Computed values

Within TASK on r2SCAN geometries, 3C-SiC (space group F-43m) with 1.56% of the C atoms replaced by Al (7.6×10²⁰ cm⁻³) (periodic dopants in charge state q = 0, undoped lattice parameters from r2SCAN, w/o SOC) (remark: not checked against measurements) is found to have an Al character of the CBM of 1.4 % and a difference in conduction band edge energy between spin channels (minority minus majority) of 0.014 eV.
3C-SiC (space group F-43m) with 0.926% of the C atoms replaced by Al (4.5×10²⁰ cm⁻³) (periodic dopants in charge state q = 0, undoped lattice parameters from r2SCAN, w/o SOC) was studied in LAK on r2SCAN geometries (remark: not checked against measurements), where its Al character of the CBM equals 1.0 % and its difference in conduction band edge energy between spin channels (minority minus majority) equals 0.008 eV.